Calculated properties

Within DFT (PBE), the (11-20) face of LaAgO2 [#166] (5.8 Å thin film) is found to have an E_vac − E_VBM of 3.91 eV.

ordered W0.25Mo0.75S1.25Se0.75 [#6] was studied in DFT (LDA) (remark: doubtful), where its average electron effective mass equals 0.66 m₀.